Simulation summary

crystal	symmetry	system	method	remark	result
α-quartz germania	P3_121, trigonal	complex of the H interstitial and Ge-site Al, charge state 0	r2SCAN meta-GGA	-	atoms-in-molecules (AIM) charge of one oxygen atom 0.9 Å from the defect's center -1.38 e; atoms-in-molecules (AIM) charge of one oxygen atom 1.9 Å from the defect's center -1.41 e; atoms-in-molecules (AIM) charge of one oxygen atom 2.4 Å from the defect's center -1.42 e; atoms-in-molecules (AIM) charge of one oxygen atom 2.6 Å from the defect's center -1.41 e; atoms-in-molecules (AIM) charge of one germanium atom 2.6 Å from the defect's center 2.51 e; atoms-in-molecules (AIM) charge of one oxygen atom 3.0 Å from the defect's center -1.27 e
copper (Cu)	Fm-3m, cubic	cleavage through a sheet of As on Cu sites in the (100) plane, arsenic sheet concentration 3.92/nm², equivalent to 1 in every 4 primitive planar cells, neutral supercell, split at an interlayer distance of 1.79 Å	r2SCAN meta-GGA	-	traction at a rigid opening displacement of 2.2 Å 3.86 GPa
amorphous In-Ga oxide (In:Ga = 1:1)	-	In atom (with a share of the trapped electrons; neighbours O at 2.05, 2.23, 2.31 and 2.41 Å; nearest metal In at 2.70 Å; 3.71 Å from the defect) at interstitial H (charge -1; as a hydroxyl; nearest metals Ga at 2.3 Å, Ga at 2.6 Å, In at 2.6 Å, In at 2.9 Å and Ga at 3.1 Å)	HSE06 on r2SCAN geometries	such values missed their lab check, which had only other elements; a learned potential made the glass; metals trap two of the electrons, and in HSE06 such forms are almost never as stable as charge +1; includes a lasting rearrangement of the glass	¹¹⁵In NQCC (C_Q) -474 MHz; quadrupolar asymmetry parameter η_Q 0.40
baddeleyite-type hafnia	-	complex of Hf-site Sn and Hf-site Sn, charge -1, spin 1/2, about C1 symmetry, nucleus: O with 3 Hf at 2.12 to 2.20 Å and 1 Sn at 2.36 Å, 2.36 Å from the atom with the most spin	r2SCAN on HSE06 geometries	this charge is never the stable one; in a test radical the isotropic part was over 25% off the all-electron value	a_iso(¹⁷O) -57.2 MHz; anisotropic ¹⁷O hyperfine coupling constant b (A∥ = a + 2b) -8.38 MHz
diamond cubic silicon	-	complex of a Si interstitial and Ge on a lattice site, M_tot = 0 μ_B at q = +2, M_tot = 1 μ_B at q = +1	HSE06 hybrid DFT	one charge is never the lowest (negative U)	transition level ε(2+/+) measured from the VBM 0.71 eV; transition level ε(2+/+) measured down from the CBM 0.43 eV
a-In–Ga–Zn–O with cation ratio In:Ga:Zn = 3:1:1	-	mean spectrum of 8 random O atoms, quenched, defect-free, sample ID 6, 1 eV broadening applied, energy calibrant: measured ZnO peak	r2SCAN with a full core hole	not checked against measurements; a learned potential made the glass	oxygen K-edge photoabsorption cross section at peak 1 of 2 1.10 Mb; O K-edge XAS intensity at the top of peak 2 of 2 (as a cross section) 0.81 Mb
ordered Ga0.25Al0.75P	P-43m, cubic	Al-site Ba, ordered alloy	r2SCAN meta-GGA	-	Bader charge of the Ba atom in charge state -1 1.29 e
a-SiO2 terminated by OH at an areal density of 4.1 nm⁻²	-	band of the bend of OH bonded to Hf and Si (one mode per cell) at the reacting site before the step O-H* + O-HfBr3* → (O)2HfBr2* + HBr (earlier: HfBr4 binds at O-H and loses Br as HBr), in-plane cell area of 1.5 nm²	r2SCAN+rVV10	such values missed their lab check in r2SCAN+rVV10; one small patch, and a learned potential made the glass	harmonic vibrational frequency 1205 cm^-1; harmonic frequency with H replaced by D 926 cm^-1